r2SCAN+D3(BJ) gives the Se_O defect (5-fold site) in cubic ZrMg6O8 (Fm-3m) (1/32 substitution) a substitutional energy of 4.98 eV.

optB88-vdW predicts that Hg substituting for Zn (site 1 of 2) in Sr2Zn2As3 (C2/m) (1 in 12) (remark: doubtful: it includes the strain energy of another functional's geometry) has a substitutional energy of 0.33 eV.

r²SCAN predicts that Hf substituting for Ca in Ca6Ag16N (Im-3m) (1 in 12) has a substitutional energy of 1.13 eV.

r2SCAN+D3(BJ) predicts that Zn substituting for Ga (site 2 of 8) in Ga8P5As3 (P3m1) (1 in 24) has a substitutional energy of 0.93 eV.

HSE06 predicts that Ga substituting for Si in γ-Y2Si2O7 (P21/c) (1 in 8) has a substitutional energy of 6.22 eV.

GGA-PBEsol gives the Ba_Ca defect (next to 6 Au and 2 Pd) in monoclinic Au5PdCa6 (C2/m) (1/18 substitution) a substitutional energy of 0.49 eV.

PET-OMat-S (machine-learned potential) predicts that titanium-site vanadium in trigonal TiNb3C2Ge2 (P3m1) (1/4 substitution) has a substitutional energy of 0.85 eV.

rev-vdW-DF2 predicts that the Sb_Se defect (next to 3 Mo) in trigonal MoWS2Se2 (P3m1) (1/8 substitution) has a substitutional energy of 1.93 eV.

HSE06 gives S substituting for O (next to 1 Nb) in ZrNbO4F (P2221) (1 in 16) (remark: doubtful: it includes the strain energy of another functional's geometry) a substitutional energy of 3.52 eV.

vdW-DF gives Bi substituting for Ta in Sr3Ta2O7 (I4/mmm) (1 in 4) (remark: doubtful: it includes the strain energy of another functional's geometry) a substitutional energy of 4.56 eV.

GGA-PBEsol gives the As_S defect (next to 1 Cu, 1 Mn and 2 Zr) in orthorhombic ZrMnCuS4 (Imma) (1/16 substitution) a substitutional energy of 1.75 eV.

GGA-PBEsol predicts that Ag substituting for Ni in Y5NiPb3 (P63/mcm) (1 in 4) has a substitutional energy of 0.23 eV.

SevenNet-0 (machine-learned potential) gives the Zr_Hf defect in Heusler AlNi2Hf (Fm-3m) (1/8 substitution) a substitutional energy of 0.18 eV.

r²SCAN gives B substituting for Si (site 3 of 4) in SiGe (R3) (1 in 24) (remark: doubtful) a substitutional energy of 0.75 eV.

r2SCAN-L predicts that the Lu_Sr defect in α-VSr2O4 (I4/mmm) (1/10 substitution) (remark: doubtful: it includes the strain energy of another functional's geometry) has a substitutional energy of -0.90 eV.

LDA gives Au substituting for Ni (site 7 of 7) in IrNi7GeSi7 (Pm) (1 in 14) (remark: doubtful: it includes the strain energy of another functional's geometry) a substitutional energy of 1.57 eV.